In7RuSb8 (#115), far pair | HISS | net spin magnetic moment per cell 2 Bohr magnetons | highest spin moment of any atom 0.889 Bohr magnetons
InAl3P3As (C2), neutral Al vacancy (next to 1 As and 3 P), 48-atom cell | DFT (LDA) | net spin magnetic moment per cell 0.991 Bohr magnetons | highest spin moment of any atom 0.109 Bohr magnetons
sanmartinite (zinc tungsten oxide), point defect Au(Zn), 1 in 4 | DFT (LDA) (remark: doubtful) | net spin magnetic moment per cell 0.001 Bohr magnetons | highest spin moment of any atom 0.000 Bohr magnetons
Lu4PtCd (F-43m), neutral Cd interstitial, 24-atom cell | DFT (PBEsol) (remark: doubtful: the moment doesn't fit the electron count, so bands are partly filled on this k-mesh) | net spin magnetic moment per cell 0.601 Bohr magnetons | highest spin moment of any atom 0.023 Bohr magnetons
LiUN2 (I41/amd), O substituting for N, 1 in 16 | hybrid DFT (HSE06) | net spin magnetic moment per cell 9 Bohr magnetons | highest spin moment of any atom 1.025 Bohr magnetons
AlB6N7 (C2), neutral Al vacancy, 56-atom cell | DFT (r2SCAN) | net spin magnetic moment per cell 3 Bohr magnetons | highest spin moment of any atom 0.449 Bohr magnetons
tetraarsenic triselenide (#166), point defect Si(As) (3-fold site), 1 in 28 | rVV10 (remark: doubtful) | net spin magnetic moment per cell 0.345 Bohr magnetons | highest spin moment of any atom 0.042 Bohr magnetons
akimotoite (magnesium metasilicate), point defect Br(O), 4.17% Br | DFT (r2SCAN) | net spin magnetic moment per cell 1 Bohr magnetons | highest spin moment of any atom 0.189 Bohr magnetons
Cu2CrSe4 (#121), neutral point defect Cr(Cu), 35-atom cell | mBEEF | net spin magnetic moment per cell 5 Bohr magnetons | highest spin moment of any atom 3.274 Bohr magnetons
ferroelectric lithium metatantalate, point defect Co(Ta), 1 in 8 | TASK | net spin magnetic moment per cell 4 Bohr magnetons | highest spin moment of any atom 2.709 Bohr magnetons
LiMnSb (#129), point defect S(Sb), 1 in 8 | DFT (r2SCAN) (remark: doubtful) | net spin magnetic moment per cell 0.000 Bohr magnetons | highest spin moment of any atom 4.298 Bohr magnetons
chalcostibite copper antimony disulphide, point defect W(Cu), 1 in 8 | DFT (PBEsol) (remark: doubtful: the moment doesn't fit the electron count, so bands are partly filled on this k-mesh) | net spin magnetic moment per cell 0.540 Bohr magnetons | highest spin moment of any atom 0.157 Bohr magnetons
InGa5P6 (P-4m2), neutral In-on-P antisite (site 1 of 3), 24-atom cell | GAM (remark: doubtful) | net spin magnetic moment per cell 0.211 Bohr magnetons | highest spin moment of any atom 0.041 Bohr magnetons
PbCO2Cl (#12), point defect P(C), 1 in 8 | DFT (r2SCAN) | net spin magnetic moment per cell 1 Bohr magnetons
cubic dimagnesium silicide, point defect Nb(Mg), 2.5% Nb | DFT (LDA) (remark: doubtful: the moment doesn't fit the electron count, so bands are partly filled on this k-mesh) | net spin magnetic moment per cell 1.266 Bohr magnetons | highest spin moment of any atom 0.591 Bohr magnetons
trigonal silver fulminate (AgNCO) (#148), point defect Gd(Ag), 8.33% Gd | DFT (r2SCAN) | net spin magnetic moment per cell 7 Bohr magnetons | highest spin moment of any atom 6.939 Bohr magnetons